First-principles data

Q: What does HSE06 give for KCl2 in C2/m, monoclinic?
A: The computed band gap Eg is 4.24 eV.

Task: estimate the HSE06 result for YGaO3 in R-3c, rhombohedral.
Answer: computed band gap Eg 5.93 eV